We ran HSE06 on r2SCAN geometries on a Zn atom (neighbours O at 1.92, 1.99, 2.01 and 2.25 Å; nearest metal Zn at 3.04 Å; 3.04 Å from the defect) at an O vacancy (charge +2; the missing O was bonded to 1 In, 1 Ga and 2 Zn; nearest metals Zn at 1.8 Å, Zn at 1.8 Å, Ga at 2.7 Å, In at 3.0 Å and Zn at 3.0 Å) in amorphous InGaZnO4 (cooled at 3 K/ps) (remark: such values missed their lab check; a learned potential made the glass; includes a lasting rearrangement of the glass) and found that its ⁶⁷Zn C_Q is 30.9 MHz and its EFG asymmetry parameter η is 0.79. We ran DFT-PBEsol on monoclinic HfO$_2$ (P21/c) (ε$_{xx}$ = ε$_{yy}$ = -3% referred to the polar phase's (011) plane, this phase's own lowest-energy orientation) (remark: not checked against measurements) and found that its mean strain-clamped static permittivity, electronic plus ionic is 19.4, its static permittivity normal to the film (at fixed strain, with its long axis at about 45° to the film's normal, its twofold axis in the film's plane and the normal within its acute angle) is 17.6, its direction-averaged optical permittivity is 4.93, its lowest eigenvalue of the clamped static dielectric tensor is 15.5, its intermediate principal value of the clamped static dielectric tensor is 19.1 and its highest principal static relative permittivity at constant strain is 23.5. When C absorbed interstitially just beneath the Al$_3$Sc(111) surface with Al/Sc termination (1.1 C/nm², most stable site at depth ≤ 2.15 Å) is calculated with rev-vdW-DF2, the wavenumber ν̃ of the lowest of three localised carbon vibrations in a static lattice is 507 cm⁻¹, the median of the three carbon vibration frequencies in the rigid-lattice approximation is 524 cm⁻¹ and the frozen-host frequency of the hardest of the three vibrational modes of the carbon atom is 583 cm⁻¹. When a C atom (bonded to 2 H, and to O and Si of the surface) of intact adsorbed CH2 on silanol-terminated SiO$_2$ (α-cristobalite, (101) face) with 4.9 single ≡Si–OH sites per nm² (adsorption density 0.61 nm⁻²) is calculated with HSE06 ΔSCF on r2SCAN+rVV10 geometries (remark: its lab check passed, but had no case like this; at best metastable, as a reacted form is lower), the E$_B$(C 1s) (adsorbate-free surface E$_{vac}$ = 0, calibrated to one experimental line) is 291.47 eV. We ran r2SCAN+rVV10 on the reaction H2 → H* + H* (with one H going to the surface's O) on 0.50 ML O/W(110) in the (2×1) phase (3-fold hollow sites) (A = 1.13 nm² per cell) and found that its QTAIM charge of the reacting W atom at the transition state is 0.46 e and its QTAIM charge of the reacting O atom at the transition state is -1.15 e. We ran PBEsol ΔSCF on r2SCAN+rVV10 geometries on a Si atom (in C2H6ClSi; bonded to 2 C and Cl, and to O of the surface) of reacted SiMe2Cl2 (split into C2H6ClSi (on O) and Cl (with no bond to the surface)) on amorphous Al2O3 with 7.2 OH per nm² (coverage 0.90 per nm²) (remark: not checked against measurements; one small patch, and a learned potential made the glass; the surface is metastable, as it has a lower form; other products may be lower) and found that its core-level Si 2p3/2 binding-energy shift (relative to Si bonded to 2 C and 2 Cl in gaseous SiMe2Cl2) is -0.93 eV. We ran r2SCAN+rVV10 on the reaction SnCl2(g) → SnCl2* (addition to dangling bonds; the Sn atom bridges the two sites) at the two atoms of one dimer (bare Si and bare Si) on H-terminated Si(001)-2×1 (except at the reaction site) (in-plane supercell area of 2.36 nm²) (remark: not checked against measurements; one of the step's bonds has already formed) and found that its ΔE$_{ads}$ of the pre-reaction complex (negative when bound) is -1.44 eV. When the polar dissociation of an isolated Se(NCO)$_2$ molecule to Se(NCO)⁺ and NCO⁻ by electron impact is calculated with r2SCAN-D4//ωB97X-D3(BJ) (remark: not checked against measurements), the thermodynamic threshold (T = 0 K) is 7.98 eV. When a Ga vacancy in wurtzite gallium nitride (space group No. 186) (charge -3, atom: N with 3 Ga at 1.84 to 1.85 Å, 2.1 Å from the defect) is calculated with PBEsol ΔSCF on r2SCAN geometries (remark: such values missed their lab check), the N 1s core-level shift relative to the perfect crystal is -2.47 eV. When tricarbonyl(2,3-dimethylbutadiene)ruthenium adsorbed on a full inhibitor layer of aniline (bound by aniline → C6H6N* + ½ H2; 4.5 per nm²) on clean (100) surface of TiN (cell footprint 1.78 nm², gas pressure set to 10 Pa) is calculated with transition-state theory on optB88-vdW//r2SCAN+rVV10 (remark: not checked against measurements; its electronic state is in doubt; with estimated vibrations), the log10 of the equilibrium fractional coverage by the intact molecule at 250 °C, ignoring reactions is -9.8. When the Σ13 (320) twin boundary in B20 CoSi is calculated with r2SCAN + Landauer transport (remark: this method missed its lab check on pure metals' clean boundaries; sensitive to the cell, as the crystal has few channels; may not be converged), the RA of the spin-up channel alone is 188 fΩ m² and the spin-down channel area-specific resistance is 100 fΩ m². When tetrakis(dimethylamido)molybdenum adsorbed on Co native oxide surface model: wurtzite CoO(0001), 5.7 OH/nm², all bridging (cell footprint 1.40 nm², gas pressure set to 10 Pa) is calculated with transition-state theory on rev-vdW-DF2//r2SCAN+rVV10 (remark: not checked against measurements; an electron probably moves on adsorption; includes a rearrangement of the surface; its electronic state is in doubt; this method nearly closes the oxide's gap), the log10 of the equilibrium fractional coverage by the intact molecule at 250 °C, ignoring reactions is 0.0. When oxygen vacancy near the a-Al$_2$O$_3$/a-SiO$_2$ interface (interface 1, depth 2.1 Å into a-Al$_2$O$_3$, 3 aluminum neighbors) is calculated with TASK (remark: one site in one model; an unsure charge correction; a lower structure may be missing; the same calculation in HSE06 missed its lab check), the disproportionation energy U_eff for 2 D^q → D^(q+1) + D^(q−1), q = +1 is -0.84 eV. When tetrakis(tert-butoxo)hafnium adsorbed on a full inhibitor layer of (dimethylamino)trimethylsilane (bound by SiMe3(NMe2) → SiC5H14N* + ½ H2; 1.9 per nm²) on Ru (0001), bare (A = 1.57 nm² per cell) is calculated with rev-vdW-DF2//r2SCAN+rVV10 (remark: not checked against measurements), the adsorption energy of the intact molecule, negative when bound is -0.12 eV. When gaseous InH2I⁺ (doublet, cation of: dihydridoiodoindium) is calculated with ωB97X-D3(BJ), the Hirshfeld charge of the indium atom is 0.70 e, the Hirshfeld charge on each H atom is -0.05 e, the Hirshfeld charge of the iodine atom is 0.40 e, the spin population (Hirshfeld) of the indium atom is 0.02, the Hirshfeld N$_α$ − N$_β$ for each H atom is 0.01 and the spin population (Hirshfeld) of the iodine atom is 0.96. We ran r2SCAN+rVV10//rev-vdW-DF2 on Si(CH$_3$)$_3$* dissociation into Si(CH$_3$)$_2$* and CH$_3$* on the Al-terminated θ-CuAl$_2$(001) surface (remark: the same calculation in rev-vdW-DF2 missed its lab check) and found that its energy barrier for the surface reaction from the adsorbed initial state is 0.98 eV. We ran a collision-limit estimate on PBE0-D3(BJ) with Lindemann falloff on the gas-phase reaction Ru(PhEt)(chd) → Ru(PhEt) + chd (PhEt: ethylbenzene, chd: 1,3-cyclohexadiene) (remark: not checked against measurements; the products need a change of spin) and found that its log10 of the upper limit to the rate constant in s⁻¹ at 300 °C in 100 Pa of N$_2$ is -10.5. We ran r2SCAN+rVV10 on a shorted capacitor of wurtzite Al0.67Sc0.33N (0001) between Ti-ended TiN(111) electrodes (8 cation planes thick, ordered alloy with zigzag chains of the rarer cation, rock-salt TiN strained to fit the film, abrupt single-domain model, with 1/3 N removed for each outermost cation at its top interface, polarized away from the top interface, at the interface that the polarization points away from) (remark: not checked against measurements; the electrode is strained by up to 5.6%) and found that its film–electrode spacing, measured from the outermost cations to the first electrode plane is 2.30 angstrom, its corrugation of the electrode plane nearest the film is 0.03 angstrom, its total Bader charge in the interface-side half of the electrode slab is 5.16 e/nm², its mean Bader charge on the outermost nitrogen atoms of the film is -2.13 e and its Δz$_{max}$ of the film's N beyond its outermost cations is 0.70 angstrom. We ran HSE06//r2SCAN+rVV10 on the removal of one surface atom as GeH(g) on initially bare Si0.5Ge0.5(100), with buckled dimers (p(2×2)), after adsorbing 6.5 HCl per nm² (surface area of 1.23 nm² per cell) (remark: not checked against measurements; a rebuilt layer, which a real surface needn't reach; an upper bound; one random arrangement of the alloy) and found that its lowest removal energy found among the sites, with any ligands supplied by the surface is 4.42 eV. When an anatase TiO$_2$ supercell of 8 formula units with 2 Ga and 2 Ta substituting for Ti (lowest-energy configuration in the search, zero-stress geometry, symmetry C2/m, a ≤ b along the parent anatase axes) is calculated with PBEsol on r2SCAN+rVV10 geometries (remark: not checked against measurements), the mean Born dynamical charge of tantalum in the a direction is 6.02 e, the mean tantalum dynamical effective charge along the b axis is 5.76 e, the average dynamical effective charge of tantalum in the c direction is 6.63 e, the mean Born dynamical charge of oxygen in the a direction is -2.88 e, the mean oxygen dynamical effective charge along the b axis is -2.82 e and the average dynamical effective charge of oxygen in the c direction is -2.57 e. We ran DFT-r2SCAN on an In atom (bonded to 6 O; 3.14 Å from the defect) at interstitial H (charge +1; as a hydroxyl; nearest metals In at 2.5 Å, In at 2.6 Å, In at 2.6 Å, In at 2.9 Å and In at 3.1 Å) in amorphous In-Ga-Zn oxide (In:Ga:Zn = 10:1:1) (remark: not checked against measurements; a learned potential made the glass; without the cell's charged background, about 0.2 eV higher per unit of positive charge; with the core hole its sign may differ) and found that its In 1s XPS binding energy shift (initial-state approximation) referenced to the mean of all In sites in the defect-free film is -0.08 eV and its initial-state indium 1s core-electron binding energy minus that of the same atom without the defect is -0.11 eV. When a Ga atom (bonded to 4 O; 3.71 Å from the defect) at an O vacancy holding two H (charge +2; as one H on metal and a hydroxyl; the missing O was bonded to 2 In and 1 Ga; nearest metals Ga at 1.9 Å, In at 2.1 Å, In at 2.2 Å, Ga at 3.2 Å and Ga at 3.2 Å) in amorphous multicomponent oxide with In, Ga and Zn cations in a mole ratio of 1:3:2 is calculated with DFT-r2SCAN (remark: not checked against measurements; a learned potential made the glass; without the cell's charged background, about 0.2 eV higher per unit of positive charge; with the core hole its sign may differ), the Ga 1s XPS binding energy shift (initial-state approximation) referenced to the mean of all Ga sites in the defect-free film is 0.19 eV and the initial-state gallium 1s core-electron binding energy minus that of the same atom without the defect is 0.27 eV. When a (001) superlattice of perovskite SrTiO3 and BaZrO3 (1 and 1 cation planes in turn, stress-free, space group Pc, pseudocubic axes a ≤ b) is calculated with DFT (LDA) (remark: the same calculation in PBEsol on the r2SCAN+rVV10 structure missed its lab check), the aa component of the electronic dielectric tensor is 5.22, the electronic dielectric constant ε$_∞$ along b is 5.22 and the optical permittivity ε$_∞$ along c is 5.44. When an ordered monolayer of the carboxylic acid C3H6O2 (R-COOH → RCOO* + H*, R = ethyl, H* on a surface anion) on bare anatase TiO2(101) (5.17 molecules per nm², 2 per cell) is calculated with r2SCAN+rVV10 on rev-vdW-DF2 geometries (remark: this kind of calculation missed its lab check; such changes were mostly too negative; protons moved, so the layer isn't quite the equation's product), the ΔWF upon coating (vacuum-level offset, band bending not included) is -1.75 eV.